Computed values

According to RPBE//rev-vdW-DF2, the reaction hfac* + NH3* → Hhfac* + NH2* on Cu(111) (Hhfac: hexafluoroacetylacetone (enol), hfac: hexafluoroacetylacetonate) (remark: a lower minimum lies just before the saddle) has an activation energy relative to the separately adsorbed reactants of 0.69 eV.
At the optB88-vdW//rev-vdW-DF2 level, the CH2C(C)CH2O* + O* → CH2C(C)CHO* + OH* step on the (10-15) surface of Ru (remark: the same calculation in rev-vdW-DF2 missed its lab check) shows an activation energy relative to the separately adsorbed reactants of 1.55 eV.